Simulation summary

InGaZnO₄ (amorphous, low density, 4.75 g/cm³), H atom (neighbours Ga at 1.65 Å (which has 3 O), In at 1.97 Å (4 O); nearest O at 2.59 and 2.74 Å) at an O vacancy holding one H (charge +1; as H on metal; the missing O was bonded to 2 In and 1 Ga; nearest metals Ga at 1.7 Å, In at 2.0 Å, In at 2.4 Å, Ga at 3.3 Å and Zn at 3.8 Å); HSE06 on r²SCAN geometries (remark: such values missed their lab check, which had only other elements; a learned potential made the glass); quadrupole coupling C_Q of ²H: 0.084 MHz; field-gradient asymmetry η: 0.03